Calculated properties

Task: estimate the r2SCAN result for an extra Al atom in amorphous As2Se3 (charge +3, mean over cells' lowest sites) (remark: a learned potential made the glass; the guest binds to a flaw of the glass in some cells).
Answer: QB(Al) 2.21 e and net spin moment 0.0 μ_B

Q: What does r2SCAN molecular dynamics give for the recoil ejection of Cl from the surface of Si(111) surface capped with one H per outermost atom and then modified by adding HCl at an areal density of 3.5 nm⁻² (Cl knocked outward at 0° to the surface normal, no atom higher, 1 Cl-Si bond to the substrate, 1.15 nm² supercell at 0 K) (remark: this method missed its lab check on differences between elements' cohesive energies)?
A: The threshold energy for recoil ejection of Cl in the form of Cl3Si is 4.07 eV.

Task: estimate the HSE06 (relaxed in HSE06) result for the V_O+H complex in a-InSiO with In:Si = 5:1 (remark: a learned potential made the glass; not checked against measurements; the RPA puts such levels lower in energy; some of its traps are shallow in r2SCAN, and may ionise in a larger cell; leaves out sites that trap nothing; at some sites another trap is over 1 eV lower).
Answer: σ of ε(+1/-1) over sites 0.34 eV and site-to-site standard deviation of the +1/-1 thermodynamic transition level, allowing any energy-lowering hop in each charge state 0.34 eV

Task: estimate the r2SCAN+rVV10 result for polar orthorhombic ZrO2 (space group 29) with cation-site Ba at 6.25% and compensating O vacancies on 3.12% of the O sublattice ((111)-oriented film at +2% epitaxial strain, biaxial, one Zr30Ba2O62 special quasirandom structure, uniform switching through the Pbcm phase, oxygen ions passing through the cation planes) (remark: the polar phase is strongly distorted).
Answer: average relative displacement of anions and cations on polarization reversal 0.808 Å and effective anion charge averaged over the switching path -2.02 e

Q: What does harmonic transition-state theory on r2SCAN+rVV10//rev-vdW-DF2 give for the surface reaction SiBr2CH3_ads → CH3_ads + SiBr2_ads on Mo5Si3(110), Si termination (remark: the same calculation in rev-vdW-DF2 missed its lab check on barriers)?
A: The log10 of the rate constant of the forward reaction in s⁻¹ at 200 °C is 0.6, the log10 of the rate constant of the forward reaction in s⁻¹ at 300 °C is 2.7, the log10 of the rate constant of the forward reaction in s⁻¹ at 400 °C is 4.3 and the log10 kb (s⁻¹ per site, unit coverages) at 300 °C is 0.8.

Q: What does r2SCAN give for nitrogen trapped by the niobium vacancy in NbC [Fm-3m] (N coordinated to 5 Nb, host C in off-lattice positions) (remark: rough, from a coarse k-mesh)?
A: The defect relaxation volume is -3.6 Å3.

Task: estimate the HSE06 result for Al at a substitutional site next to Mg at a substitutional site in diamond (C) (charge 0, spin 1/2, about Cs symmetry, nucleus: C with 4 C at 1.50 to 1.56 Å, 1.5 Å from the atom with the most spin, mean of 2 alike).
Answer: smallest-magnitude principal value of the ¹³C hyperfine tensor -3.11 MHz, ¹³C hyperfine principal value A2 (intermediate in magnitude) -7.34 MHz, ¹³C hyperfine tensor eigenvalue with the largest absolute value -7.87 MHz and core-polarization contribution to the ¹³C isotropic hyperfine coupling constant -0.16 MHz

Q: What does rev-vdW-DF2 on r2SCAN+rVV10 geometries give for the reaction Si-O + CH3OH → Si-OCH3 + H-O of one molecule with one Si-O bond in amorphous-phase HfSiO4 (one site selected for a low-lying product, d(Si–O) = 1.59 Å, ∠Si–O–Hf = 103°, attacked Si with 4 O neighbors, leaving O with 1 Si and 1 Hf) (remark: not checked against measurements; a learned potential made the glass; other bonds change too; the search is unsure in glasses with a metal)?
A: The reactant complex energy with respect to the isolated molecule and the empty glass is 0.42 eV.

Q: What does r2SCAN+rVV10//rev-vdW-DF2 give for the HCOOH adsorbate on Ir(111) precovered with ethylcyclopentadienyl at an areal density of 1.2 nm⁻² (periodic surface cell of 1.61 square nanometres) (remark: the same calculation in rev-vdW-DF2 missed its lab check on clean surfaces)?
A: The ΔE_ads (negative for stable adsorption) is -0.85 eV.

Task: estimate the r2SCAN result for interstitial O in CoSi2 [Fm-3m] (under 1 bar of O2, if no compound forms) (remark: not checked against measurements; beyond the dilute limit, so only a formal value).
Answer: common logarithm of the equilibrium O-to-host atom ratio in solid solution at 100 °C 10.1, common logarithm of the equilibrium O-to-host atom ratio in solid solution at 400 °C 4.1 and common logarithm of the equilibrium O-to-host atom ratio in solid solution at 800 °C 1.4

Q: What does RPBE on r2SCAN geometries give for Pt migration by the vacancy mechanism in HfC [Fm-3m] (on C's site, paired with a vacancy of C, rich limits set by the pure elements or spontaneous vacancies, ignoring other compounds) (remark: the same calculation in r2SCAN missed its lab check; diffusion in real samples may be far faster)?
A: The Q with thermal equilibrium vacancies (Hf-rich limit) is 3.47 eV and the Q with thermal equilibrium vacancies (C-rich limit) is 4.59 eV.

Task: estimate the HSE06 on r2SCAN+rVV10 geometries result for wurtzite ZnO:Li (8.33% of cation sites) with compensating O vacancies (4.17% of O sites) (zero external stress, single Zn44Li4O46 SQS cell, lowest-lying free (unconstrained) switching path found, 48-f.u. cell).
Answer: calculated bandgap energy (at the transition state) 2.50 eV

Q: What does HSE06 ΔSCF on r2SCAN geometries give for a Mg-for-Ti substitution next to a Nb-for-Ti substitution in antiferrodistortive SrTiO3 (charge -1, atom: Mg with 6 O at 2.01 to 2.03 Å, part of the defect) (remark: such values missed their lab check, which had only other elements; the frozen core may make Mg's shifts 10 to 20% too large)?
A: The Mg 2p core-level binding energy shift relative to substitutional Mg on the Ti site in charge state -2 is 0.00 eV.

Q: What does r2SCAN+rVV10 give for a hexagonal wurtzite Al0.86Sc0.14N(0001) slab between the N-terminated (111) surfaces of two VN electrodes shorted together (8 cation layers, cation-ordered alloy with the minority species in zigzag chains, rocksalt-structured VN strained into lattice match with the film, sharp-interface monodomain model, layers indexed from the interface at the tail of P) (remark: not checked against measurements; an electrode reconstructed)?
A: The polar cation–anion off-centring along the film normal in cation layer 7 is 0.56 Å and the polar cation–anion off-centring along the film normal in cation layer 8 is 0.60 Å.

Task: estimate the r2SCAN with semicore states result for an O atom (bonded to 2 Ga and 1 Zn at 1.82 to 1.94 Å) in amorphous InGaZnO_x (In/Ga/Zn molar ratio 2/3/1) (sample 3, generated by quenching, no defect introduced) (remark: such values missed their lab check; a learned potential made the glass; the sign means little, as η is near 1).
Answer: oxygen-17 quadrupolar coupling C_Q -4.44 MHz

Task: estimate the HSE06 ΔSCF on r2SCAN+rVV10 geometries result for a C atom (in C7H9O3Ru; bonded to H, O and 2 C; one of 2 alike) of the adsorbed product of the step O-Ru(EtCp)* + O3 → O-Ru(EtCpO3)* (earlier: Ru(EtCp)(dmpd) binds at O-H and loses dmpd as Hdmpd; dmpd = 2,4-dimethylpentadienyl) on OH-terminated α-cristobalite SiO2(101) bearing 4.9 single Si–OH groups per square nanometer (surface coverage 0.61 nm⁻²) (remark: its lab check passed, but had no case like this; the product may have lower forms).
Answer: C 1s BE (vs. E_vac of the adsorbate-free surface, one-point calibration to experiment) 292.10 eV

Task: estimate the r2SCAN result for an In-for-Hf substitution next to an In-for-Hf substitution in baddeleyite-type HfO2 (charge state 0).
Answer: Bader charge of one O atom 3.9 Å from the defect center -1.34 e, Bader charge of one Hf atom 4.2 Å from the defect center 2.65 e, mean Bader charge per atom for 2 Hf atoms lying 4.5 Å from the defect center 2.65 e, Bader charge of one O atom 5.4 Å from the defect center -1.34 e and Bader charge of one O atom 5.7 Å from the defect center -1.30 e

Task: estimate the r2SCAN result for an O atom (neighbours Zn at 1.98 Å (which has 4 O), Zn at 1.99 Å (4 O), Zn at 2.00 Å (4 O), In at 2.08 Å (5 O); 2.38 Å from the defect) at an O vacancy (charge +2; the missing O was bonded to 2 In and 2 Zn; nearest metals In at 2.4 Å, Zn at 2.5 Å, Zn at 2.7 Å, In at 2.8 Å and Zn at 2.9 Å) in non-crystalline In-Zn oxide of metal composition In:Zn = 1:2 (remark: not checked against measurements; a learned potential made the glass; includes a lasting rearrangement of the glass; without the cell's charged background, about 0.2 eV higher per unit of positive charge; with the core hole its sign may differ).
Answer: initial-state O 1s core-level shift (CLS) from the mean O binding energy in the defect-free film 0.07 eV and initial-state oxygen 1s core-electron binding energy minus that of the same atom without the defect 0.66 eV

Q: What does ωB97X-D3(BJ) give for the product complex for the gas-phase ligand-exchange reaction InF3 + SiH(CH3)3 → InHF2 + SiF(CH3)3 (spin-zero state)?
A: The entropy relative to the separated reactants at 298 K and 1 bar is -144.2 J/(mol K) and the overall charge on the first reactant's atoms by Hirshfeld (stockholder) partitioning is -0.22 e.

Q: What does r2SCAN give for an O atom (bonded to 4 Zn; 3.04 Å from the defect) at an O vacancy (charge +2; the missing O was bonded to 4 Zn; nearest metals Zn at 2.1 Å, Zn at 2.4 Å, Zn at 2.6 Å, Zn at 3.0 Å and Ga at 3.2 Å) in non-crystalline Ga-Zn oxide of metal composition Ga:Zn = 1:5 (remark: such values missed their lab check; a learned potential made the glass; includes a lasting rearrangement of the glass; the sign means little, as η is near 1)?
A: The oxygen-17 quadrupolar coupling C_Q is -2.78 MHz and the EFG asymmetry parameter η is 0.96.

Q: What does PBEsol on r2SCAN geometries give for K on V's site in VN [P-6m2] (rich limits set by the pure elements or spontaneous vacancies, ignoring other compounds) (remark: not checked against measurements; a structure wasn't relaxed in its final electronic state)?
A: The K impurity formation energy in the V-rich limit, referenced to bulk K is 9.98 eV and the K impurity formation energy in the N-rich limit, referenced to bulk K is 7.22 eV.

Task: estimate the r2SCAN+rVV10 result for the Cu(111)/w-ZnO(0001)/Cu(111) capacitor in short circuit (tFE = 8 cation layers, Cu (FCC) strained to match the FE, single domain, abrupt metal/FE interfaces) (remark: this method missed its lab check; sensitive to the k-mesh; a band edge is near the Fermi level in r2SCAN+rVV10, so carriers may spill into the film; includes any change in the interface's bonding).
Answer: ΔφBn on switching P from pointing toward the electrode to pointing away from it -0.56 eV and effective screening length -0.028 Å

Task: estimate the HSE06-D3(BJ)//r2SCAN+rVV10 result for the reaction Al(OiPr)2* + F* + iPrOH(g) → Al(OiPr)3* + HF(g) at a top Al atom (originally bonded to 5 F) on five-coordinate site of α-AlF3(01-12) (in-plane supercell area: 1.92 nm2) (remark: not checked against measurements; a state may be metastable).
Answer: reaction energy of the ligand's uptake 0.74 eV

Task: estimate the optB88-vdW on rev-vdW-DF2 geometries result for an ordered monolayer of the carboxylic acid C12H25NO2 (R-COOH → RCOO* + ½ H2, R = 11-aminoundecyl) on bare W(110) (4.04 molecules per nm², 2 per cell) (remark: not checked against measurements; a carboxylate has bent over, and binds through its carbon too).
Answer: grafting energy per molecule from the vapour onto the ungrafted surface (favourable when negative) -3.52 eV